First-principles data

r2SCAN meta-GGA run on PtRhLa2 [P2_1/m] finished: ε″ (interband, 3 eV) = 13, ε″ (interband, 5 eV) = 9.1
r2SCAN+U run on Ni3CuO6 [Cmmm] finished: ε″ (interband, 0.5 eV) = 15, ε″ (interband, 0.75 eV) = 17, ε″ (interband, 1 eV) = 16, ε″ (interband, 1.25 eV) = 17, ε″ (interband, 1.5 eV) = 14, ε″ (interband, 2 eV) = 12
r2SCAN meta-GGA run on AlGa4Pd3La2 [P-4m2] finished: ε″ (interband, 0.5 eV) = 85, ε″ (interband, 0.75 eV) = 47, ε″ (interband, 1 eV) = 31, ε″ (interband, 1.25 eV) = 28, ε″ (interband, 1.5 eV) = 19, ε″ (interband, 2 eV) = 16
r2SCAN meta-GGA run on BiAu10Ba [Pmmm] finished: ε″ (interband, 3 eV) = 11, ε″ (interband, 5 eV) = 5.5
r2SCAN meta-GGA run on In5RhSc6 [Cmmm] finished: ε″ (interband, 3 eV) = 15, ε″ (interband, 5 eV) = 10
r2SCAN meta-GGA run on Zn2Au7Ca2 [C2/m] finished: ε″ (interband, 3 eV) = 5.0, ε″ (interband, 5 eV) = 5.1
r2SCAN meta-GGA run on Tb2Al3Si2 [C2/m] finished: ε″ (interband, 3 eV) = 21, ε″ (interband, 5 eV) = 8.8
r2SCAN meta-GGA run on Ga5Zn4Ag [C2/m] finished: ε″ (interband, 0.5 eV) = 202, ε″ (interband, 0.75 eV) = 117, ε″ (interband, 1 eV) = 74, ε″ (interband, 1.25 eV) = 50, ε″ (interband, 1.5 eV) = 35, ε″ (interband, 2 eV) = 23
r2SCAN meta-GGA run on Ca3PtGa3Si2 [P-62m] finished: ε″ (interband, 0.5 eV) = 9.9, ε″ (interband, 0.75 eV) = 7.1, ε″ (interband, 1 eV) = 16, ε″ (interband, 1.25 eV) = 23, ε″ (interband, 1.5 eV) = 30, ε″ (interband, 2 eV) = 23
r2SCAN meta-GGA run on ZnTiZr2C [P4/mmm] finished: ε″ (interband, 3 eV) = 16, ε″ (interband, 5 eV) = 11
r2SCAN meta-GGA run on MnNbZr [I4mm] finished: ε″ (interband, 3 eV) = 16, ε″ (interband, 5 eV) = 12
r2SCAN meta-GGA run on Pt3Ga [P4/mbm] finished: ε″ (interband, 0.5 eV) = 48, ε″ (interband, 0.75 eV) = 61, ε″ (interband, 1 eV) = 33, ε″ (interband, 1.25 eV) = 24, ε″ (interband, 1.5 eV) = 28, ε″ (interband, 2 eV) = 33
r2SCAN meta-GGA run on Y2Sc3Pd4Si6 [Immm] finished: ε″ (interband, 0.5 eV) = 39, ε″ (interband, 0.75 eV) = 27, ε″ (interband, 1 eV) = 24, ε″ (interband, 1.25 eV) = 19, ε″ (interband, 1.5 eV) = 19, ε″ (interband, 2 eV) = 18
r2SCAN meta-GGA run on PdRhCaGe2 [I-4m2] finished: ε″ (interband, 3 eV) = 9.5, ε″ (interband, 5 eV) = 5.6
r2SCAN meta-GGA run on PdMnHf2 [P4/mmm] finished: ε″ (interband, 3 eV) = 19, ε″ (interband, 5 eV) = 11
r2SCAN meta-GGA run on ZnAuSc4C2 [P-6m2] finished: ε″ (interband, 0.5 eV) = 35, ε″ (interband, 0.75 eV) = 41, ε″ (interband, 1 eV) = 21, ε″ (interband, 1.25 eV) = 14, ε″ (interband, 1.5 eV) = 9.8, ε″ (interband, 2 eV) = 18
r2SCAN+rVV10 run on SrPb2Sb2 [R-3m] finished: ε″ (interband, 0.5 eV) = 2.3, ε″ (interband, 0.75 eV) = 2.2, ε″ (interband, 1 eV) = 3.7, ε″ (interband, 1.25 eV) = 9.8, ε″ (interband, 1.5 eV) = 12, ε″ (interband, 2 eV) = 20
r2SCAN meta-GGA run on Mg8PtBi2 [C2/m] finished: ε″ (interband, 0.5 eV) = 43, ε″ (interband, 0.75 eV) = 40, ε″ (interband, 1 eV) = 33, ε″ (interband, 1.25 eV) = 28, ε″ (interband, 1.5 eV) = 24, ε″ (interband, 2 eV) = 19
r2SCAN meta-GGA run on Ba2RhPdZn6 [Fm-3m] finished: ε″ (interband, 0.5 eV) = 14, ε″ (interband, 0.75 eV) = 26, ε″ (interband, 1 eV) = 6.3, ε″ (interband, 1.25 eV) = 3.6, ε″ (interband, 1.5 eV) = 7.5, ε″ (interband, 2 eV) = 9.1
r2SCAN meta-GGA run on IrZrMg2 [F-43m] finished: ε″ (interband, 0.5 eV) = 34, ε″ (interband, 0.75 eV) = 22, ε″ (interband, 1 eV) = 11, ε″ (interband, 1.25 eV) = 6.9, ε″ (interband, 1.5 eV) = 10, ε″ (interband, 2 eV) = 21
r2SCAN meta-GGA run on Au6Y2Si3 [P-62m] finished: ε″ (interband, 0.5 eV) = 68, ε″ (interband, 0.75 eV) = 54, ε″ (interband, 1 eV) = 44, ε″ (interband, 1.25 eV) = 33, ε″ (interband, 1.5 eV) = 28, ε″ (interband, 2 eV) = 12
r2SCAN meta-GGA run on PtPd8CaSr2 [R-3m] finished: ε″ (interband, 0.5 eV) = 64, ε″ (interband, 0.75 eV) = 38, ε″ (interband, 1 eV) = 51, ε″ (interband, 1.25 eV) = 37, ε″ (interband, 1.5 eV) = 24, ε″ (interband, 2 eV) = 18
r2SCAN meta-GGA run on Ag3Zn4Al2 [C2/m] finished: ε″ (interband, 0.5 eV) = 105, ε″ (interband, 0.75 eV) = 68, ε″ (interband, 1 eV) = 44, ε″ (interband, 1.25 eV) = 30, ε″ (interband, 1.5 eV) = 22, ε″ (interband, 2 eV) = 17
r2SCAN meta-GGA run on GaRu [C2/m] finished: ε″ (interband, 0.5 eV) = 65, ε″ (interband, 0.75 eV) = 52, ε″ (interband, 1 eV) = 36, ε″ (interband, 1.25 eV) = 33, ε″ (interband, 1.5 eV) = 33, ε″ (interband, 2 eV) = 26